## Ge2 N8 Si3 Zr1 [Pm, #6]
DFT-LDA results
remark: doubtful: it includes the strain energy of another functional's geometry
alloy formation enthalpy from the Pm parent compounds Ge3Si3N8 and Zr3Si3N8: 46.82 meV per atom